First-principles data

Task: estimate the rev-vdW-DF2 result for the reaction Ru(Me-amd)2(CO)2* → Ru(CH3NC(CH3)NCH2)(Me-amd)(CO)2* + H* on Al-terminated RuAl(100) precovered with 1.9 CH3CH(CH2)CH3 per nm² (1.61 nm² cell, Me-amd: N,N'-dimethylacetamidinate) (remark: this method missed its lab check on clean surfaces' barriers; it binds differently on the clean surface).
Answer: transition-state destabilisation relative to the clean surface, both energies referenced to the gas (positive = less stable) -0.76 eV

Task: estimate the r2SCAN result for the interstitial-substitutional H-S pair (S on the Ru site) in ruthenium [P6_3/mmc] (96-site supercell, pair separation 4.29 Å, 1 common host neighbor, H coordinated by 6 Ru).
Answer: change in total relaxation volume on association of the two defects 0.0 Å³, max. displacement of a matrix atom 0.07 angstrom, Bader charge on H -0.20 e, minimum H-Ru distance 1.91 angstrom, Bader charge on S -0.54 e and minimum S-Ru distance 2.35 angstrom

Task: estimate the HSE06 result for interstitial Rh in α-alumina (lowest-energy configuration for each charge state) (remark: not checked against measurements).
Answer: V_rel (q = +1, E_F = VBM) 16.8 Å³ and ΔV_rel (q = +1, E_F = E_C) 25.0 Å³

Q: What does r2SCAN give for an ordered alloy with P substituting for 1 of 8 As atoms in gallium arsenide [F-43m] (Ga8As7P (F-43m), uncharged cell, pure shear stress on (111) along [11-2], other stresses zero)?
A: The strain along the plane normal under 21% shear is 0.2 %, the strain along the plane normal under 24.5% shear is 0.0 %, the strain along the plane normal under 28% shear is -0.1 %, the strain along the plane normal under 31.5% shear is -0.3 %, the strain along the plane normal under 35% shear is -0.7 % and the strain along the plane normal under 38.5% shear is -1.2 %.

Task: estimate the r2SCAN result for an H atom (neighbours In at 1.84 Å (which has 5 O), In at 2.06 Å (5 O); nearest O at 2.44 and 2.75 Å) at interstitial H (charge -1; as H on metal; nearest metals In at 1.8 Å, In at 2.1 Å, In at 2.8 Å, In at 2.9 Å and In at 3.5 Å) in amorphous In-Ga mixed oxide with a molar In-to-Ga ratio of 3:1 (remark: such values missed their lab check, which had only other elements; a learned potential made the glass; usually not the lowest form at this charge).
Answer: ²H quadrupole coupling constant C_Q 0.053 MHz and asymmetry parameter η of the electric field gradient tensor 0.19

Task: estimate the harmonic transition-state theory on optB88-vdW//rev-vdW-DF2 result for the reaction Rh(EtCp)(cod)* → Rh(cyclo[CH2CH2CHCHCH2CHCHCH])(EtCp)* + H* on Rh(211) precovered with 7.9 O per nm² (1.78 nm² cell, cod: 1,5-cyclooctadiene) (remark: the same calculation in rev-vdW-DF2 missed its lab check on clean surfaces' barriers; the layer rearranges into a higher form than its reference, and a lower one may exist; may be too fast, as any rise to the separated fragments isn't counted).
Answer: log10 k_f(200 °C) in s⁻¹ -0.1, log10 k_f(300 °C) in s⁻¹ 2.0, log10 k_f(400 °C) in s⁻¹ 3.5 and log10 of the reactive sticking coefficient at 300 °C, neglecting site blocking by the layer -0.8

Task: estimate the r2SCAN+rVV10 result for one Ne atom in MgSiO3 in the amorphous state (solute at rest in its lowest-energy site in one amorphous cell, centred 2.33 Å from the nearest atom of the solute-free host, minimum solute–host separation r(Ne–O) = 2.54 Å) (remark: a learned potential made the glass).
Answer: Ne Bader charge -0.04 e, Δr_max of the host atoms 0.21 angstrom and E_strain (glass) 0.06 eV

Q: What does r2SCAN+rVV10 give for SiMe2Cl2 adsorbed on Si(111), with one H on each top Si atom (molecular adsorption, coverage 0.87 nm⁻²)?
A: The Bader net charge on the adsorbed molecule or its fragments is -0.01 e and the vacuum level shift upon adsorption is -0.47 eV.

Q: What does r2SCAN+rVV10//rev-vdW-DF2 give for Cu(hfac)2 adsorbed on Al/Cu-terminated θ-CuAl2(101) (hfac: hexafluoroacetylacetonate) (remark: the same calculation in rev-vdW-DF2 missed its lab check; a bond is so stretched that an adsorbate may be little more than its pieces; some starts fell apart, so it may be short-lived)?
A: The binding energy to the surface (negative if bound) is -4.08 eV and the formation energy (reference states: Cu(s), H2O(g), CH4(g), HF(g), H2(g)) is 17.83 eV.

Task: estimate the HSE06 result for a complex of a Ta substitutional on Hf and a Ba substitutional on Hf in m-hafnium oxide (lowest-energy configuration for each charge state) (remark: the spin is unsure; the pair may not be bound; the supercell may bias an open shell's anisotropy; not checked against measurements).
Answer: ΔE_f (q = -3, E_F = E_VBM) at a hydrostatic volume change ΔV/V_0 = -1.5% 418 meV, ΔE_f (q = -3, E_F = E_VBM) at a hydrostatic volume change ΔV/V_0 = +1.5% -417 meV, formation energy at +2% (001) biaxial strain relative to the unstrained crystal, charge state -3, Fermi level at the valence band maximum -922 meV, formation energy relative to the unstrained crystal at -1% strain under [100] uniaxial stress, charge -3, Fermi energy at the valence band edge 240 meV and formation energy relative to the unstrained crystal at +1% strain under [100] uniaxial stress, charge -3, Fermi energy at the valence band edge -252 meV

Q: What does r2SCAN+rVV10//rev-vdW-DF2 give for the reaction CHCCHCHCHC* → CHCCH* + CHCHC* on N/Ti-terminated TiN(100) (remark: the same calculation in rev-vdW-DF2 missed its lab check)?
A: The energy barrier for the surface reaction from the adsorbed initial state is 1.49 eV.

Task: estimate the HSE06 result for interstitial O near the Ge(001)/Al2O3 interface (0.5 Å into the Ge from interface 2, the lower (001) face of Ge against Al2O3, bonded to 3 Ge at charge 0, bonded to 1 Al + 2 Ge at charge -2) (remark: one site in one model; the defect moves or rebonds away from this site).
Answer: total spin magnetization in charge state -1 1 μ_B, length of the shortest bond formed by the O atom, with Ge, charge state -1 1.733 angstrom, IAO charge of the O atom, charge state -1 -0.79 e and peak single-atom spin from Hirshfeld population analysis, on Ge, in the -1 charge state 0.22 μ_B

Q: What does r2SCAN give for a single O vacancy near where Al2O3 meets the As-terminated (001) face of In0.5Ga0.5As (depth 5.2 Å into a-Al2O3 above interface 1, the upper In0.5Ga0.5As(001) face with As termination, bonded to 3 Al) (remark: one site in one model; one charge is only metastable; the glass itself may hold the carrier; the same calculation in HSE06 missed its lab check)?
A: The ε(+1/0) − E_VBM, In0.5Ga0.5As is 0.63 eV.

Task: estimate the HISS result for a (V_O + 2H) defect near the interface of orthorhombic Hf0.5Zr0.5O2(100) on an amorphous Al2O3 layer (0.0 Å from interface 1 on the amorphous Al2O3 side) (remark: one site in one model; a metastable level in HSE06; the passivant doesn't stay bonded at the defect; its depth differs with its charge; the same calculation in HSE06 missed its lab check).
Answer: CTL (+3/+2) relative to the o-Hf0.5Zr0.5O2 VBM 2.11 eV

Q: What does PBEsol on r2SCAN geometries give for vacancy-mediated Sn diffusion in palladium silicide [P-62m] (substitutional on the Pd site, paired with V_Pd) (remark: the same calculation in r2SCAN missed its lab check; an upper bound)?
A: The activation energy of diffusion at a fixed vacancy concentration is 1.13 eV.

Task: estimate the r2SCAN result for Zr on Zn's site in MgZn7Se8 [F-43m] (an ordered alloy, on the 4b site with 4 Se neighbours at a mean 2.47 Å).
Answer: net atomic charge of Zr from Bader analysis, defect charge state +2 2.01 e, net atomic charge of Zr from Bader analysis, defect charge state +1 1.75 e and net atomic charge of Zr from Bader analysis, defect charge state 0 1.42 e

Q: What does LAK on r2SCAN geometries give for Fd-3m diamond doped to a level of 5.5×10²¹/cm³ by replacing 3.12% of its C with In (periodic neutral impurities, r2SCAN lattice of the undoped host, spin-orbit coupling neglected) (remark: not checked against measurements; its carriers are neither clearly free nor bound; the valence band edge is ill-defined)?
A: The calculated centroid of the lowest in-gap impurity band above the VBM is 0.38 eV, the calculated minimum energy of the lowest impurity band in the band gap, measured from the valence band maximum is 0.12 eV, the calculated top of the lowest impurity band in the band gap, measured from the valence band maximum is 1.60 eV, the lowest in-gap IB filling is 97 %, the localization on In of the lowest impurity band in the gap is 29 % and the In-neighbor share of the lowest in-gap impurity band is 39 %.

Task: estimate the rev-vdW-DF2 result for the band of the C-O stretch of O bonded to C and two Mo (the lower in wavenumber of 2 such; one mode per cell) at the reacting site after the step W(CO)6 → W(CO)5* + CO* on Mo(110) with no preadsorbed species (cell area 1.1 nm²) (remark: the product may have lower forms).
Answer: d_avg of the bonds involved in the stretching mode 1.362 angstrom

Q: What does rev-vdW-DF2//r2SCAN+rVV10 give for the reaction Ni(C2H5)2* → Ni(C2H5)2(g) at the added Ni atom (originally bonded to 4 Cl) on NiCl2(10-14) surface with one added formula unit of NiCl2 (1.44 nm² surface cell) (remark: not checked against measurements)?
A: The etch product desorption energy is 1.53 eV.

Task: estimate the r2SCAN result for one O atom captured by the Ta monovacancy in TiTaN2 [I4_1/amd] (O adjacent to 1 Ti, 2 Ta, 3 N (one Ti atom displaced from its lattice site into an Ta site)) (remark: not checked against measurements; the real crystal is probably full of vacancies, unlike this ideal one; the lone vacancy reconstructs, with one Ti atom moved from its own site to a site of Ta).
Answer: E_b of interstitial O to the vacancy (no ZPE, E_b > 0 for attraction) 0.80 eV and ZPE-corrected binding energy of interstitial oxygen to the vacancy (positive for attraction) 0.81 eV

Q: What does r2SCAN give for an O atom (bonded to 2 Ga and 1 Zn; 2.48 Å from the defect) at interstitial H (charge -1; as H on metal; nearest metals Ga at 1.5 Å, Zn at 2.1 Å, Ga at 2.7 Å, Zn at 2.9 Å and Ga at 3.1 Å) in amorphous Ga-Zn mixed oxide with a molar Ga-to-Zn ratio of 1:1 (remark: such values missed their lab check; a learned potential made the glass; usually not the lowest form at this charge; includes a lasting rearrangement of the glass)?
A: The nuclear quadrupole coupling constant C_Q of ¹⁷O is 5.18 MHz and the asymmetry parameter η of the electric field gradient tensor is 0.61.

Q: What does r2SCAN+rVV10//rev-vdW-DF2 give for the reaction AlI3* → AlI2* + I* on Al-terminated Al3Ti(110) precovered with 3.6 N(CH3)2 per nm² (1.4 nm² cell) (remark: the same calculation in rev-vdW-DF2 missed its lab check on clean surfaces' barriers; the barrier may be too high, as the path starts above the reactants' lowest state; the saddle has no imaginary mode on a rigid slab; the layer rearranges into a higher form than its reference, and a lower one may exist)?
A: The apparent activation energy relative to the gas-phase reactant is -0.43 eV and the transition-state destabilisation relative to the clean surface, both energies referenced to the gas (positive = less stable) is 2.04 eV.

Q: What does binary-encounter-Bethe (BEB) theory on G0W0 levels//ωB97X-D3(BJ) give for gaseous BCl(PH3) (name: chloro(phosphine)boron) (remark: not checked against measurements; a ground state's spin is unsure)?
A: The Maxwell-averaged electron ionisation rate coefficient ⟨σv⟩ at T_e = 2 eV is 3.6e-16 m³/s, the Maxwell-averaged electron ionisation rate coefficient ⟨σv⟩ at T_e = 3 eV is 2.8e-15 m³/s, the Maxwell-averaged electron ionisation rate coefficient ⟨σv⟩ at T_e = 5 eV is 1.7e-14 m³/s and the Maxwell-averaged electron ionisation rate coefficient ⟨σv⟩ at T_e = 10 eV is 8.3e-14 m³/s.

Q: What does r2SCAN-D4//ωB97X-D3(BJ) give for the gas-phase reaction between Ga(C2H5)3 and atomic Cl yielding Ga(CH3CH)(C2H5)2 and HCl by abstraction (remark: the same calculation in ωB97M-V missed its lab check on activation energies; the saddle lies below the separated products)?
A: The Δ‡H at 298 K (doublet PES, referenced to separated reactants) is -92.0 kJ/mol.